With DFT-r2SCAN, we obtain for L12 PtCu3 (for T = 600 K) a median free path (heat carriers) of 5.9 nm, a median speed (heat carriers) of 2.3 km/s and a median lifetime (heat carriers) of 2.4 ps.
Calculations on Cu2CoSiS4 (space group I-42m) (at 600 K) with DFT-r2SCAN yield a median free path (heat carriers) of 69 nm, a median speed (heat carriers) of 2.8 km/s and a median lifetime (heat carriers) of 20 ps.
Calculations on scheelite-type sodium metaperiodate (for T = 300 K) with DFT-r2SCAN yield a median free path (heat carriers) of 5.3 nm, a median speed (heat carriers) of 1.9 km/s and a median lifetime (heat carriers) of 2.7 ps.
With DFT-r2SCAN, we obtain for Ca2MnN3 (space group P-1) (for T = 600 K) a median free path (heat carriers) of 7.2 nm, a median speed (heat carriers) of 3.6 km/s and a median lifetime (heat carriers) of 1.8 ps.
Calculations on 4H-barium manganese trioxide (for T = 300 K) with r2SCAN+U yield a median free path (heat carriers) of 44 nm, a median speed (heat carriers) of 3.0 km/s and a median lifetime (heat carriers) of 16 ps.
Calculations on YCr(BO3)2 (space group R-3) (for T = 600 K) with r2SCAN+U yield a median free path (heat carriers) of 25 nm, a median speed (heat carriers) of 4.3 km/s and a median lifetime (heat carriers) of 5.1 ps.
With DFT-r2SCAN, we obtain for CaCuMg14O16 (space group Pmmm) (for T = 600 K) a median free path (heat carriers) of 82 nm, a median speed (heat carriers) of 5.7 km/s and a median lifetime (heat carriers) of 15 ps.
Calculations on BaBiO2I (space group Cmcm) (for T = 600 K) with DFT-r2SCAN yield a median free path (heat carriers) of 8.3 nm, a median speed (heat carriers) of 1.6 km/s and a median lifetime (heat carriers) of 5.5 ps.